DFT results

DFT (r2SCAN) gives Cl on Se's site next to O on Se's site in 2H-WSe2 (P63/mmc) (2H polytype, at the measured lattice, charge +1, C3v symmetry, local vibrational mode: the 4th highest of 4, mostly of atoms other than the defect's O and Cl, in a phonon gap) a kinetic energy fraction of the mode localised on the largest contributor of the 3 W neighbours at 2.06 Å from the defect O of 0.23, a kinetic energy fraction of the mode localized on the 2nd largest contributor of the 3 W neighbors at 2.06 Å from the defect O of 0.22 and a kinetic energy fraction of the mode localised on the 3rd largest contributor of the 3 W neighbours at 2.06 Å from the defect O of 0.20.
DFT (r2SCAN) predicts that F on O's site next to interstitial H in wurtzite BeO (P63mc) (charge 0, Cs symmetry, local vibrational mode: the 3rd highest of 3, a bend or wag of H across its bonds to Be and Be) has a kinetic energy distribution (KED) fraction for the H atom in the defect of 0.88 and an angle of the mode eigenvector to the crystallographic c axis at the defect's hydrogen atom of 27 deg.
DFT (r2SCAN) gives the O–H complex (O_C–Hᵢ) in β-carborundum (3C polytype, charge +1, C2v symmetry, local vibrational mode: the 3rd highest of 3) (remark: may lie within the host's longitudinal optical band) a kinetic energy distribution (KED) fraction for the H atom in the defect of 0.74 and an angle of the mode eigenvector to a ⟨110⟩ axis at the defect's hydrogen atom of 1 deg.
DFT (r2SCAN) gives an O-on-As substitution (O_As) in aluminium arsenide (charge +1, C3v symmetry, local vibrational mode: the 4th highest of 5, in a phonon gap) (remark: the structure may be metastable in r2SCAN) a kinetic energy distribution (KED) fraction for the O atom in the defect of 0.54, a mode kinetic energy fraction on the top contributor of 3 nearby As atoms of 0.06, a modal KE fraction (nearby As, 2nd highest value of 3) of 0.06, a mode kinetic energy fraction on the 3rd-largest contributor of 3 nearby As atoms of 0.06, a KE(Al)/KE(mode) for Al at 1.94 Å from defect O (maximum over 3 such atoms) of 0.06 and a proportion of the vibrational mode's kinetic energy carried by an Al neighbour 1.94 Å away from the O of the defect (2nd greatest share of 3 such neighbours) of 0.06.
DFT (r2SCAN) gives the C–P complex (C_P–P_In) in indium monophosphide (charge +1, C3v symmetry, local vibrational mode: the highest of 8 found about its light atoms, mainly a stretch of P-C) (remark: further local modes may be missing) a kinetic energy distribution (KED) fraction for the C atom in the defect of 0.80, a kinetic energy distribution (KED) fraction for the P atom in the defect of 0.20 and an angle of the mode eigenvector to a ⟨111⟩ axis at the defect's carbon atom of 0 deg.
DFT (r2SCAN) gives Hf on La's site next to interstitial O in hexagonal La2O3 (P-3m1) (charge +1, at a 6-fold site of O, C1 symmetry, local vibrational mode: the only one found about its light atoms, mainly a stretch of O-O) a kinetic energy distribution (KED) fraction for the O atom in the defect of 0.52, a mode kinetic energy fraction on O at 1.46 Å from the defect's O of 0.48 and an angle of the mode eigenvector to the crystallographic c axis at the defect's oxygen atom of 54 deg.
DFT (r2SCAN) gives Si on Y's site next to Si on Y's site in cubic Y2O3 (Ia-3) (charge +2, C1 symmetry, local vibrational mode: the 2nd highest of 8) a fraction of the mode's kinetic energy on an O atom 1.66 Å from the defect's Si (larger fraction of 2 such atoms) of 0.34, a fractional contribution to the mode's kinetic energy from the defect's other silicon atom of 0.34, a mode kinetic energy fraction on O at 1.66 Å from the defect Si atom (lower value of 2 such neighbors) of 0.17, a KE(Si)/KE(mode) for one of the defect's two Si atoms of 0.09, a modal KE fraction (O neighbour, 1.69 Å from defect Si) of 0.04 and an angle of the mode eigenvector to a ⟨110⟩ axis at the second of the defect's two silicon atoms of 20 deg.
DFT (r2SCAN) predicts that the Mg–H complex (Mg_Al–Hᵢ) in rhombohedral perovskite lanthanum aluminium oxide (charge 0, C1 symmetry, local vibrational mode: the 4th highest of 4, mostly of atoms other than the defect's H and Mg) (remark: may depend on the cell's size and k-points; may lie within the host's longitudinal optical band) has a modal KE fraction (O neighbour, 1.92 Å from defect Mg) of 0.50, a modal KE fraction (O neighbour, 1.95 Å from defect Mg) of 0.08, a kinetic energy distribution (KED) fraction for the Mg atom in the defect of 0.04, a modal KE fraction (O neighbour, 2.00 Å from defect Mg) of 0.03 and a modal KE fraction (O neighbour, 1.99 Å from defect Mg) of 0.03.
DFT (r2SCAN) gives the Ti–H complex (Ti_Al–Hᵢ) in aluminium nitride (charge -1, Cs symmetry, local vibrational mode: the highest of 3, mainly a stretch of Ti-H) a kinetic energy distribution (KED) fraction for the H atom in the defect of 0.98 and an angle of the mode eigenvector to the crystallographic c axis at the defect's hydrogen atom of 80 deg.
DFT (r2SCAN) predicts that the F–Li complex (F_N–Li_Ga) in gallium mononitride (charge 0, Cs symmetry, local vibrational mode: the 4th highest of 6, in a phonon gap) has a kinetic energy distribution (KED) fraction for the Li atom in the defect of 0.27, a fraction of the mode's kinetic energy on an N atom 1.96 Å from the defect's Li (larger fraction of 2 such atoms) of 0.20, a mode kinetic energy fraction on N at 1.96 Å from the defect Li atom (lower value of 2 such neighbors) of 0.19 and an angle of the mode eigenvector to the crystallographic c axis at the defect's lithium atom of 88 deg.
DFT (r2SCAN) predicts that the vacancy–H complex (V_As–Hᵢ) in gallium monoarsenide (charge +2, C3v symmetry, local vibrational mode: the highest of 2, mainly a stretch of Ga-H) has a kinetic energy distribution (KED) fraction for the H atom in the defect of 0.99 and an angle of the mode eigenvector to a ⟨111⟩ axis at the defect's hydrogen atom of 0 deg.
DFT (r2SCAN) predicts that the Al–Cu complex (Al_Zn–Cu_Zn) in zinc monoxide (charge +1, Cs symmetry, local vibrational mode: the 2nd highest of 7) has a kinetic energy distribution (KED) fraction for the Al atom in the defect of 0.39, a fraction of the mode's kinetic energy on an O atom 1.79 Å from the defect's Al (larger fraction of 2 such atoms) of 0.28, a mode kinetic energy fraction on O at 1.79 Å from the defect Al atom (lower value of 2 such neighbors) of 0.26 and an angle of the mode eigenvector to the crystallographic c axis at the defect's aluminum atom of 90 deg.